| compound | case | functional | remark | core-electron binding energy shift ΔCEBE of In 3d from the In mean in the defect-free film [eV] |
|---|---|---|---|---|
| low-density amorphous InGaZnO4 (5.53 g/cm³) | In atom (neighbours O at 2.01, 2.11, 2.17, 2.19 and 2.20 Å; nearest metal In at 3.13 Å; 2.55 Å from the defect) at interstitial H (charge +1; as a hydroxyl; nearest metals In at 2.5 Å, Zn at 2.6 Å, In at 2.6 Å, Zn at 2.7 Å and Ga at 2.9 Å) | HSE06 ΔSCF on r2SCAN geometries | not checked against measurements; a learned potential made the glass; includes a lasting rearrangement of the glass; without the cell's charged background, about 0.2 eV higher per unit of positive charge | 0.25 |